Calculated properties

MgPbSe2 (space group P-3m1) | HSE06 hybrid DFT | heat of formation: -0.93 eV per atom
Ga2SbBi (space group I-42d) | PBEsol+D3 (remark: doubtful: it includes the strain energy of another functional's geometry) | heat of formation: -0.04 eV per atom